DFT results

Formula; Space group; Theory; Result
normal spinel Mg2SnO4; -; r²SCAN + SOC; "VB split-off energy 0.026 eV; spin splitting of the valence band 0.00 meV; valence-band spin-splitting constant 0.00 eV Å; SOC-induced conduction-band spin splitting 0.00 meV; spin-splitting coefficient α for conduction electrons 0.00 eV Å"
ScZrPSe; R3m; r2SCAN; "number of 3d electrons per scandium atom in filled states 2.0; band center ε_3d − E_F of occupied Sc states -2.84 eV; number of 4d electrons per zirconium atom in filled states 3.1; band center ε_4d − E_F of occupied Zr states -3.42 eV; number of 3p electrons per phosphorus atom in filled states 3.8; band center ε_3p − E_F of occupied P states -4.04 eV"
Y3Rh8In; R3m; r2SCAN; "spectral reflectance R(λ) at 450 nm 58 %; spectral reflectance R(λ) at 550 nm 67 %; spectral reflectance R(λ) at 633 nm 70 %; spectral reflectance R(λ) at 650 nm 70 %"
Li8Sb2S; Immm; r2SCAN; m_e* 0.44 mₑ
YP5O14; C2/c; r2SCAN; "conduction-band effective mass at 2° from the c axis 0.62 mₑ; conduction-band effective mass normal to that direction 0.54 mₑ"
Ca2InSbN; P4/mmm; r2SCAN; N(E_F) 0.15 per eV per atom
SrPt(PO4)2; C2/m; r²SCAN shifted to the HSE06 gap; "refractive index extrapolated to infinite wavelength 1.86; high-frequency dielectric constant 3.45; refractive index n (λ = 589 nm) 1.90; Δn(λ → ∞) 0.080; birefringence (λ = 589 nm) 0.091; Abbe number V_d 29"
AgPS3; C2/m; r²SCAN + SOC; "spin splitting of the valence band 0.00 meV; valence-band spin-splitting constant 0.00 eV Å; SOC-induced conduction-band spin splitting 0.00 meV; spin-splitting coefficient α for conduction electrons 0.00 eV Å"